Compound, Case, Functional, Remark, Ionization energy [eV]
Ga5InS2Se4, isolated sheet, PBEsol, doubtful, 5.95